{"formula": "TiSe5", "sg": "Cmcm, no. 63", "xc": "rev-vdW-DF2", "R at 589 nm [%]": 43.23, "refractive index n (λ = 589 nm)": 2.541, "k (589 nm)": 2.316, "refractive index n (λ = 193 nm)": 1.133, "k (193 nm)": 1.293, "lowest Γ-point phonon frequency excluding acoustic modes (imaginary reported as negative) [cm-1]": 24.70}
{"formula": "V3Nb3Ge2Si", "sg": "P-62m, no. 189", "xc": "r²SCAN", "R at 589 nm [%]": 59.05, "refractive index n (λ = 589 nm)": 4.294, "k (589 nm)": 3.731, "refractive index n (λ = 193 nm)": 2.094, "k (193 nm)": 2.259}